Computed values

Compound; Space group; Theory; Remark; Energy of mixing ΔE_mix (reference states: FeNiAs and FeNiSb, both in space group P-62m) [meV/atom]
Fe3Ni3Sb2As; P-6; SevenNet-0 (machine-learned potential); "not the ground state; doubtful: the cell and its end members may not have kept one structure"; -44.55